Crystal  Space group  Method  Remark  Result
Nd3AgSiS7  #173  HSE06 hybrid DFT  4f levels left out  computed minimum vertical gap between the valence and conduction bands 2.79 eV
Mg2MnAsO6  #1  r²SCAN+U  -  Vzz at the Mn nucleus -4.42 ×10²¹ V/m²; EFG asymmetry (Mn) 0.13; absolute value of eQV_zz/h at the manganese nucleus 35.3 MHz; highest-frequency Mn NQR line 10.5 MHz; Vzz at the As nucleus -8.36 ×10²¹ V/m²; EFG asymmetry (As) 0.07
BaSr2S3  #164  r²SCAN+rVV10  -  elastic shear modulus 32.1 GPa; Young's modulus 79.7 GPa; Poisson's ratio 0.24; volumetric mass density 3.91 g/cm³; bulk modulus −V(∂P/∂V) 51.4 GPa; AU 0.70
GeSe  Pmmn  r²SCAN shifted to the HSE06 gap  -  computed onset energy in excess of the band gap Eg 0.20 eV; optical absorption edge at 10 μm⁻¹ (direct transitions only) 1.28 eV; direct-transition absorption coefficient α(589 nm) 69 per μm; ideal PCE at 0.5 μm absorber thickness (direct transitions only) 10.3 %